{"formula": "Y3Sb", "sg": "P1", "case": "neutral Y interstitial, 32-atom cell", "xc": "DFT-PBEsol", "D(E) averaged from about 0.4 eV below to about 0.4 eV above EF [states/eV per atom]": 1.168}
{"formula": "TaSi2", "sg": "P3212, #153", "case": "point defect Cu_{Ta}, 1 in 9", "xc": "DFT (LDA)", "D(E) averaged from about 0.4 eV below to about 0.4 eV above EF [states/eV per atom]": 0.292}
{"formula": "ScCu9Ga2", "sg": "C2/m, #12", "xc": "DFT (r2SCAN)", "D(E) averaged from about 0.4 eV below to about 0.4 eV above EF [states/eV per atom]": 0.447}
{"formula": "Fe3Al5", "sg": "P4/mmm", "xc": "hybrid DFT (HSE06)", "D(E) averaged from about 0.4 eV below to about 0.4 eV above EF [states/eV per atom]": 0.215}
{"formula": "TiAuAl2", "sg": "P4/mmm, #123", "case": "point defect Zr_{Ti}, 8.33% Zr", "xc": "DFT-PBEsol", "D(E) averaged from about 0.4 eV below to about 0.4 eV above EF [states/eV per atom]": 0.475}
{"formula": "La3RhAl3Ge2", "sg": "P31m, #157", "xc": "DFT (r2SCAN)", "D(E) averaged from about 0.4 eV below to about 0.4 eV above EF [states/eV per atom]": 0.391}
{"formula": "TaMo2SeS5", "sg": "Cm", "xc": "r2SCAN+D3(BJ)", "D(E) averaged from about 0.4 eV below to about 0.4 eV above EF [states/eV per atom]": 0.294, "alloy formation enthalpy from the Cm parent compounds TaMo2Se6 and TaMo2S6 [meV atom⁻¹]": -2.411}
{"formula": "Zr5S2", "sg": "P-1, #2", "case": "neutral point defect V_{Zr} (3-fold site), 28-atom cell", "xc": "DFT-PBEsol", "D(E) averaged from about 0.4 eV below to about 0.4 eV above EF [states/eV per atom]": 0.778}
{"formula": "Sr5PtAg2", "sg": "C2/c, #15", "case": "point defect Cd_{Ag}, 12.5% Cd", "xc": "HISS", "D(E) averaged from about 0.4 eV below to about 0.4 eV above EF [states/eV per atom]": 0.529}
{"formula": "Y2Ni2Te", "sg": "P-6m2, #187", "case": "neutral point defect V_{Te}, 35-atom cell", "xc": "hybrid DFT (HSE06)", "D(E) averaged from about 0.4 eV below to about 0.4 eV above EF [states/eV per atom]": 0.658}
{"formula": "CaPt2AlGe", "sg": "P4/nmm, #129", "case": "point defect Pb_{Al}, 25% Pb", "xc": "hybrid DFT (HSE06)", "D(E) averaged from about 0.4 eV below to about 0.4 eV above EF [states/eV per atom]": 0.432}
{"formula": "La2FeZnC", "sg": "P4/mmm, #123", "case": "point defect Cd_{Zn}, 1 in 6", "xc": "DFT-PBEsol", "remark": "doubtful", "D(E) averaged from about 0.4 eV below to about 0.4 eV above EF [states/eV per atom]": 0.719, "spin polarization ratio near the Fermi energy [%]": -1.60, "net spin magnetic moment per cell [Bohr magnetons]": 0.424, "maximum local spin moment [Bohr magnetons]": 0.920}
{"formula": "Zr2Ta2WC5", "sg": "C2/m, #12", "case": "neutral point defect H_{i}, 30-atom cell", "xc": "hybrid DFT (HSE06)", "D(E) averaged from about 0.4 eV below to about 0.4 eV above EF [states/eV per atom]": 0.209}
{"formula": "MgCu5", "sg": "P6/mmm, #191", "case": "point defect Mn_{Mg}, 1 in 6", "xc": "DFT-PBEsol", "D(E) averaged from about 0.4 eV below to about 0.4 eV above EF [states/eV per atom]": 0.357, "spin polarization ratio near the Fermi energy [%]": -8.27, "net spin magnetic moment per cell [Bohr magnetons]": 4.285, "maximum local spin moment [Bohr magnetons]": 4.167}
{"formula": "CaRh4As3", "sg": "P4/mmm", "case": "Ge substituting for As (8-fold site), 1 in 12", "xc": "DFT-PBEsol", "D(E) averaged from about 0.4 eV below to about 0.4 eV above EF [states/eV per atom]": 0.418}
{"formula": "potarite (PdHg)", "xc": "DFT (LDA)", "D(E) averaged from about 0.4 eV below to about 0.4 eV above EF [states/eV per atom]": 0.273}
{"formula": "TaNbSi2P2", "sg": "P4mm, #99", "xc": "DFT (r2SCAN)", "D(E) averaged from about 0.4 eV below to about 0.4 eV above EF [states/eV per atom]": 0.214}
{"formula": "NbVI6", "sg": "P-31m, #162", "case": "neutral point defect I_{i}, 24-atom cell", "xc": "rVV10", "remark": "doubtful: the moment doesn't fit the electron count, so bands are partly filled on this k-mesh", "D(E) averaged from about 0.4 eV below to about 0.4 eV above EF [states/eV per atom]": 0.660, "spin polarization ratio near the Fermi energy [%]": 53.61, "net spin magnetic moment per cell [Bohr magnetons]": 8.005, "maximum local spin moment [Bohr magnetons]": 2.063}
{"formula": "Zr4NbAu3", "sg": "P4/mmm, #123", "case": "point defect In_{Au} (8-fold site), 1 in 12", "xc": "r2SCAN-L", "D(E) averaged from about 0.4 eV below to about 0.4 eV above EF [states/eV per atom]": 1.103}
{"formula": "LaPtSb", "sg": "P63mc, #186", "xc": "HSEsol", "D(E) averaged from about 0.4 eV below to about 0.4 eV above EF [states/eV per atom]": 0.255}
{"formula": "Hf3S4Te2", "sg": "P3m1, #156", "case": "point defect Zr_{Hf} (site 2 of 3), 1 in 12", "xc": "EV93", "D(E) averaged from about 0.4 eV below to about 0.4 eV above EF [states/eV per atom]": 0.210}
{"formula": "RuCo2NiRh2Al6", "sg": "Pmm2, #25", "xc": "DFT-PBEsol", "D(E) averaged from about 0.4 eV below to about 0.4 eV above EF [states/eV per atom]": 0.358, "modulus of rigidity (Hill average) [GPa]": 111.3, "Hill-averaged Young's modulus [GPa]": 281.6, "largest normal-mode wavenumber at the simulation cell's Brillouin-zone center [cm^-1]": 444.7, "alloy formation enthalpy from the Pmm2 parent compounds RuCo2Ni3Al6 and RuCo2Rh3Al6 [meV atom⁻¹]": 7.113, "Voigt-Reuss-Hill Poisson ratio ν_VRH": 0.265}
{"formula": "Ni5SiSeS", "sg": "Cmcm, #63", "xc": "SG4", "D(E) averaged from about 0.4 eV below to about 0.4 eV above EF [states/eV per atom]": 0.562}
{"formula": "Ba2CuO3", "sg": "Immm, #71", "case": "point defect Pt_{Cu}, 1 in 5", "xc": "r2SCAN+SOC", "D(E) averaged from about 0.4 eV below to about 0.4 eV above EF [states/eV per atom]": 0.142}